Computed values

According to DFT-PBEsol, gallium mononitride (GaN) has a calculated band gap Eg of 1.7 eV. When it is measured, the band gap is 3.3 eV (0 K, direct). At the DFT-PBEsol level, cubic double perovskite strontium gallium tantalate (+2% biaxial strain parallel to (110)) shows a calculated band gap Eg of 3.7 eV. At the DFT (LDA) level, tetragonal MgSnO2 (P4mm) shows a calculated band gap Eg of 1.4 eV. According to HSE06@PBE, monoclinic Ga2AlAs3 (Cm) has a calculated band gap Eg of 1.5 eV. At the PBE+D3(BJ) level, rhombohedral MoTeSe (R3m) (biaxially strained by +3% in the (0001) plane, cell otherwise fixed) shows a calculated band gap Eg of 0.5 eV. At the DFT-PBE level, hexagonal MoRu (P-6m2) (-0.8% biaxial strain parallel to (0001)) shows a calculated band gap Eg of 0.0 eV. As measured, unstrained Mo0.5Ru0.5 (alloy) has a band gap of 0 eV (a metal, no gap). At the PBE0@PBE level, monoclinic Ge8S3Se4Te (Pm) shows a calculated band gap Eg of 1.6 eV. At the r²SCAN0 level, cinnabar-phase cadmium(II) telluride (-0.75% biaxial strain parallel to (0001)) (remark: doubtful: the step to a band edge, which was taken from another method's bands, may not hold here) shows a calculated band gap Eg of 1.8 eV. As measured, unstrained CdTe (zincblende, F-43m) has a band gap of 1.49 eV (298 K, direct).